First-principles data

Calculations on an interstitial Ni atom in tetragonal HfO2 with DD-RSH-CAM (remark: a lower state may be missing; less sure for a partly filled d or f shell; this method missed its lab check) yield a transition level ε(4+/2+) measured from the VBM of 1.85 eV, a transition level ε(4+/2+) measured down from the CBM of 5.47 eV, a transition level ε(2+/+) measured from the VBM of 5.26 eV, a transition level ε(2+/+) measured down from the CBM of 2.06 eV, a transition level ε(+/2-) measured from the VBM of 6.24 eV and a transition level ε(+/2-) measured down from the CBM of 1.07 eV.
Calculations on Ti on C's site in C [Fd-3m] with HSE06 (remark: this method missed its lab check on levels) yield a zero-phonon line (ZPL) for hole capture at q = -1 of 4.12 eV, a structural relaxation energy after a defect of charge -1 captures a hole of 0.22 eV, a mean phonon energy Eph for capture of a hole by the -1 charge state of 60 meV, a classical hole capture barrier (q = -1) of 17.30 eV, an emission maximum assuming radiative hole capture by a center of charge -1 of 3.90 eV and an emission bandwidth at 300 K for hole capture by a center of charge -1 of 0.30 eV.
With TASK, we obtain for V_O with NH added, near the amorphous Al2O3/amorphous InGaZnO4 interface (within non-crystalline InGaZnO4, 0.2 Å from interface no. 1) (remark: one site in one model; one charge is only metastable; the glass itself may hold the carrier; the same calculation in HSE06 missed its lab check) an ε(+1/0) − E_VBM, a-InGaZnO4 of -0.10 eV.
Calculations on the gas-phase dissociation PhEt⁺ → CH2Ph + CH3⁺ (parent molecule: ethylbenzene) with ωB97M-V//ωB97X-D3(BJ) (remark: not checked against measurements) yield a 0 K dissociation energy of 4.49 eV.